According to HSE06-D3(BJ)//r2SCAN+rVV10, the reaction triazole → C2H2N3* + H* (by N-H scission; triazole = 1,2,4-triazole) on a-HfO2 (6.7 OH/nm²) (in-plane cell area 1.19 nm²) (remark: r2SCAN+rVV10 missed its lab check on barriers; one patch of a glass that a learned potential made) has an activation barrier from the adsorbed state of 0.44 eV and a transition-state energy relative to the separated reactants of -1.08 eV.
At the r2SCAN+rVV10 level, the etch step (*Si)2(*SiH)Si(NH2) + H2O(g) → (*Si)2Si(NH2)(OH) + *SiH2 (H2O breaking the Si-Si dimer bond) on H/Si(100)-(2×1) with H-Si-Si-H dimers (A_cell = 1.18 nm²) (remark: this method missed its lab check on barriers) shows an activation energy from the adsorbed state of 1.33 eV, a transition-state energy relative to the separated reactants of 0.97 eV and a back-reaction barrier of 2.01 eV.
At the r2SCAN+rVV10 level, the etch step (*O)2SiF2 + HBr(g) → (*O)SiBrF2 + *OH (HBr breaking the Si-O back bond; once the site has reacted with 1 HF) on a-SiO2 (4.1 OH/nm²) (1.45 nm² slab cell, reaction at the Si with starting bonds of 1.57 and 1.58 Å to F and 1.60 and 1.61 Å to O, of which the 1.61 Å one is cleaved) (remark: this method missed its lab check on barriers; one patch of a glass that a learned potential made; one site of one small amorphous model; the surface is metastable, as it has a lower form) shows an activation energy from the adsorbed state of 1.26 eV, a transition-state energy relative to the separated reactants of 0.86 eV and a back-reaction barrier of 0.81 eV.
According to HSE06-D3(BJ)//r2SCAN+rVV10, the reaction N-H* + SiMe3Cl → N-SiMe3* + HCl (first ligand exchange) on β-Si3N4(0001) substrate with reactive-site densities of 6.0 NH2/nm² and 6.0 NH/nm² (in-plane supercell area 1.50 nm²) (remark: r2SCAN+rVV10 missed its lab check on barriers) has an activation energy from the adsorbed state of 1.02 eV, a transition-state energy relative to the separated reactants of 0.50 eV, a reverse activation barrier with an intermediate as starting state of 0.61 eV and a ΔE‡_overall, largest rise from any state to a subsequent one, desorption step included of 1.02 eV.